First-principles data

RuSi in #221 by r²SCAN -> Bader charge of Ru (on the site beside 8 Si and 6 Ru) -0.82 e, Bader charge of Si (on the site beside 8 Ru and 6 Si) 0.82 e
monoclinic HfO2 in P21/c, interstitial H next to interstitial N, charge 0, atom: O with 1 N at 1.49 Å and 3 Hf at 2.18 to 2.21 Å, 1.5 Å from the defect by r2SCAN ΔSCF (remark: such values missed their lab check) -> oxygen 1s core-electron binding energy minus its value at the same site in the defect-free lattice 2.20 eV, O 1s core-level binding energy shift relative to the average over O sites in the perfect crystal 1.96 eV, O 1s BE shift due to initial-state effects, relative to the same lattice site in the pristine bulk 2.12 eV, ΔE_B(O 1s) due to final-state effects (vs. the same site in the pristine host) 0.08 eV
dissociation of adsorbed CCCCC to adsorbed CCCC and C on the Si termination of IrSi(011) (cell with b < a < c) by RPBE//rev-vdW-DF2 -> reaction barrier measured from the adsorbed reactant 1.30 eV
an isolated pair of neutral Co and Ba atoms, lowest electronic state found, positive if the Ba end is positive by scalar-relativistic r2SCAN -> permanent dipole moment (PDM) at R = 2.2 Å 5.15 D
a-Al₂O₃ with a surface OH coverage of 7.2 per nm², Mo(CO)6 adsorbed on a full inhibitor layer of benzenethiol (bound by PhSH + OH* → C6H5S* + H2O; 2.7 per nm²), 1.11 nm² supercell, gas pressure 10 Pa by transition-state theory on HSE06-D3(BJ)//r2SCAN+rVV10 (remark: not checked against measurements; one patch of a glass that a learned potential made; the slab has a lower form; with estimated vibrations) -> log10(equilibrium coverage) of the molecularly adsorbed species at 250 °C, as a fraction of sites and with reactions neglected -4.1
a-In–Ga–Zn–O with cation ratio In:Ga:Zn = 1:1:2, O atom (neighbours Ga at 1.85 Å (which has 4 O), Zn at 2.05 Å (4 O), Zn at 2.07 Å (5 O), In at 2.23 Å (6 O); 2.41 Å from the defect) at interstitial H (charge 0; as H on metal; nearest metals Zn at 1.7 Å, Ga at 2.0 Å, Zn at 2.3 Å, Ga at 2.5 Å and Ga at 3.4 Å) by HSE06 on r2SCAN geometries (remark: a learned potential made the glass; the structure isn't a minimum in HSE06; this form is never the stable one in HSE06) -> s contribution to the local spin moment in the PAW sphere 0.004 electrons, on-site p spin magnetisation within the PAW radius 0.079 electrons
RuCp2 adsorbed on bare wurtzite ZnO(10-10), adsorbed without dissociation, 0.75/nm² by HSE06-D3//r2SCAN+rVV10 (remark: not checked against measurements) -> adsorption energy, negative when adsorption is favourable -1.07 eV
InGaZnO₄ with an amorphous structure, O atom (bonded to 2 Ga and 2 Zn; 3.74 Å from the defect) at an O vacancy holding one H (charge +1; as H on metal; the missing O was bonded to 1 In, 1 Ga and 1 Zn; nearest metals Ga at 2.0 Å, In at 2.3 Å, Zn at 2.5 Å, Ga at 2.8 Å and Ga at 3.2 Å) by r²SCAN (remark: such values missed their lab check; a learned potential made the glass) -> ¹⁷O quadrupole coupling constant (C_Q) -3.04 MHz, asymmetry η_Q of the quadrupole coupling tensor 0.88
CoSi₂(111) without adsorbates, its outer trilayer consisting of one Co plane between two Si planes, N atom (in C2H8NSi; bonded to 2 C and Si, and to Si of the surface) of reacted SiH3(NMe2) (split into C2H8NSi (on Co and Si) and H (on Co and Si)), adsorbed at an areal density of 0.91/nm² by r2SCAN+rVV10 (remark: other products may be lower) -> N-C bond distance 1.48 Å, N-Si bond distance 1.89 Å, N(adsorbate)-Si(surface) bond distance 1.94 Å, vertical position with respect to the top non-H surface atom prior to adsorption 2.0 Å
zinc-blende SiGe, complex formed by a B-on-Ge substitution and a H interstitial, an ordered alloy, charge -1, spin 1/2, about C3v symmetry, nucleus: Si with 1 B at 2.05 Å and 3 Ge at 2.40 to 2.44 Å, 4.05 Å from the atom with the most spin, mean of 3 alike by r2SCAN on HSE06 geometries (remark: this charge is never the stable one; probably depends on the cell's size; the isotropic part lacks core polarization) -> ²⁹Si Fermi contact term 9.08 MHz, A_dip(²⁹Si) (A∥ = A_iso + 2A_dip) -0.62 MHz
free-standing (110) film of 10 cation layers cut from zinc blende (F-43m) AlN, Miller indices referred to a 4.4 × 4.4 × 4.4 Å cell, 2×2 surface cell, 5 H₂O adsorbed per 54 Å² cell on each surface by one-shot HSE06 on r2SCAN+rVV10 orbitals and geometries (remark: not checked against measurements; sensitive to the arrangement of H; the k-mesh can miss a band edge) -> ionisation potential averaged over the two faces 6.65 eV, mean electron affinity of the two faces 2.42 eV, calculated E_g (counting any surface states) 4.23 eV
tetragonal KNbO₃(001) thin film (space group P4mm) with aluminum (001) top and bottom electrodes shorted together, 17 cation planes thick, ending in KO, fcc Al strained to fit the film, abrupt single-domain model, planes counted from the interface that the polarization points away from by r2SCAN+rVV10 (remark: not checked against measurements; an electrode reconstructed) -> DOS(E_F) of cation plane 1 0.0062 per eV per cation, DOS(E_F) of cation plane 2 0.048 per eV per cation, DOS(E_F) of cation plane 3 0.00054 per eV per cation, DOS(E_F) of cation plane 4 0.026 per eV per cation, DOS(E_F) of cation plane 5 0.00071 per eV per cation, DOS(E_F) of cation plane 6 0.081 per eV per cation
interstitial Cu inside the layer in free-standing monolayer 2H-MoTe2 by HSE06 (remark: such sites, shapes and spins missed their lab check) -> total spin moment, charge state -1 2 μ_B, Cu–Mo bond length to the nearest neighbor (q = -1) 2.46 Å, Bader charge on Cu (q = -1) -0.12 e
TiSi2 in Cmcm, F trapped at a vacancy of Si, the lowest of the inequivalent Si sites by RPBE on rescaled r2SCAN geometries (remark: not checked against measurements) -> log₁₀(N_vac/N_host) for a trapped F fraction of 0.5 at T = 100 °C -31.4, log₁₀(N_vac/N_host) for a trapped F fraction of 0.5 at T = 400 °C -17.6, log₁₀(N_vac/N_host) for a trapped F fraction of 0.5 at T = 800 °C -11.2
diamond-cubic Ge in #227, substitutional Nb by r²SCAN (remark: the spin is unsure) -> number of unpaired electrons (q = +1) 0.0, number of unpaired electrons (q = 0) 1, number of unpaired electrons (q = -1) 2, Nb local moment for q = 0 (PAW sphere) 0.55 μ_B, Nb local moment for q = -1 (PAW sphere) 1.03 μ_B
BaMg4Si3 in P4/mmm, r2SCAN structure by PBEsol + Boltzmann transport with a constant mean free path (remark: not checked against measurements) -> transverse orbital magnetoresistance ratio averaged over three axes for field times mean free path of 100 T nm 3.2 %, transverse orbital magnetoresistance ratio averaged over three axes for field times mean free path of 1000 T nm 110 %, three-axis-averaged longitudinal orbital magnetoresistance at Bλ = 100 T·nm 1.0 %, three-axis-averaged longitudinal orbital magnetoresistance at Bλ = 1000 T·nm 10 %